Calculated properties

Electrons in Hg3Te2Cl2 in I213 was studied in r2SCAN+SOC, where its Seebeck coefficient at 900 K (doping 1e+18 per cm³) equals -660 μV/K, its Seebeck coefficient at 900 K (doping 1e+19 per cm³) equals -462 μV/K, its Seebeck coefficient at 900 K (doping 1e+20 per cm³) equals -268 μV/K and its Seebeck coefficient at 900 K (doping 1e+21 per cm³) equals -101 μV/K.
Within HSE06+SOC, conduction-band electrons in NaSbF6 in Fm-3m, no. 225 is found to have a Seebeck coefficient at 900 K (doping 1e+18 per cm³) of -612 μV/K, a Seebeck coefficient at 900 K (doping 1e+19 per cm³) of -415 μV/K, a Seebeck coefficient at 900 K (doping 1e+20 per cm³) of -223 μV/K and a Seebeck coefficient at 900 K (doping 1e+21 per cm³) of -74 μV/K.
Within r2SCAN+SOC, conduction-band electrons in β-KSiH3 in Pnma, no. 62 is found to have a Seebeck coefficient at 900 K (doping 1e+18 per cm³) of -725 μV/K, a Seebeck coefficient at 900 K (doping 1e+19 per cm³) of -528 μV/K, a Seebeck coefficient at 900 K (doping 1e+20 per cm³) of -338 μV/K and a Seebeck coefficient at 900 K (doping 1e+21 per cm³) of -176 μV/K.
Holes in the valence band of beta-Ga2O3 in C2/m, no. 12 was studied in r2SCAN+SOC, where its Seebeck coefficient at 900 K (doping 1e+18 per cm³) equals 857 μV/K, its Seebeck coefficient at 900 K (doping 1e+19 per cm³) equals 658 μV/K, its Seebeck coefficient at 900 K (doping 1e+20 per cm³) equals 460 μV/K and its Seebeck coefficient at 900 K (doping 1e+21 per cm³) equals 261 μV/K.